Simulation summary

Cd$_2$STe (R3m) by HSE → computed electronic band gap 0.9 eV
Mo8IrRuPt4Ni2 (Imm2) by r²SCAN → computed electronic band gap 0.0 eV
Pt7Pd2 (P-31m) by HSE → computed electronic band gap 0.0 eV
Hf4CuGa (P4/mcc), (101) surface, 6.1 Å film by GGA-PBEsol → computed electronic band gap 0.0 eV
BaPdZn$_2$ (R3m), (11$\bar{2}$0) surface, d$_{slab}$ = 6.6 Å by r2SCAN+SOC → computed electronic band gap 0.0 eV
Ir$_3$La$_8$ (R$\bar{3}$), (0001) surface, d$_{slab}$ = 12.2 Å by GGA-PBEsol → computed electronic band gap 0.0 eV
Hf$_2$O (Pnnm), (010) surface, d$_{slab}$ = 8.5 Å by N12-SX → computed electronic band gap 0.0 eV
Ba$_6$FO$_5$ (C2/m), (010) surface, d$_{slab}$ = 5.8 Å by HISS → computed electronic band gap 0.0 eV
C$_6$TaV$_5$ (C2/m), (010) surface, d$_{slab}$ = 4.4 Å by HSE → computed electronic band gap 0.0 eV
Nb$_4$VW$_3$ (Cmmm) by r²SCAN → computed electronic band gap 0.0 eV
GaInP$_2$ (Cm), (010) surface, d$_{slab}$ = 8.0 Å by HISS → computed electronic band gap 2.2 eV [observed: GaInP2 (phase not stated): band gap 1.83 eV (p-type layer in tandem cell)]
CHf$_2$Sb (P6$_3$/mmc) by HSE → computed electronic band gap 0.0 eV
Ir$_3$Ni (I4/mmm), (100) surface, d$_{slab}$ = 5.6 Å by GGA-PBEsol → computed electronic band gap 0.0 eV
N$_6$RuTi$_3$Zr$_2$ (C2/m) by vdW-DF-C09 → computed electronic band gap 0.0 eV
Ag$_5$Au$_4$In (C2/m), (100) surface, d$_{slab}$ = 21.7 Å by r²SCAN → computed electronic band gap 0.0 eV
CuNi$_2$W (P4/mmm), (110) surface, d$_{slab}$ = 3.8 Å by r2SCAN+rVV10 → computed electronic band gap 0.0 eV
MoPt$_4$W$_3$ (Fmm2) by WC → computed electronic band gap 0.0 eV
Co$_3$Ni (R$\bar{3}$m), (11$\bar{2}$0) surface, d$_{slab}$ = 4.9 Å by PBEsol+DMFT → computed electronic band gap 0.0 eV
F$_8$Ni$_2$Pt (C2/m), (001) surface, d$_{slab}$ = 8.3 Å by HSE (remark: not the ground state) → computed electronic band gap 4.2 eV
F$_6$SrZn$_2$ (C2/m), (010) surface, d$_{slab}$ = 4.0 Å by r²SCAN → computed electronic band gap 5.3 eV
HfFeRhAl, (110) film, about 9 Å thick, with Tl for the outermost Al by GGA-PBEsol → computed electronic band gap 0.0 eV
MnPt$_3$ (P6$_3$/mmc), (0001) surface, d$_{slab}$ = 4.5 Å by HSEsol → computed electronic band gap 0.0 eV
Ir$_2$MgZn$_6$ (R$\bar{3}$m), (11$\bar{2}$0) surface, d$_{slab}$ = 3.6 Å by HSE → computed electronic band gap 0.0 eV
Ag$_3$CuS$_8$Sn$_2$Zn$_2$ (P1) by r2SCAN+SOC → computed electronic band gap 0.3 eV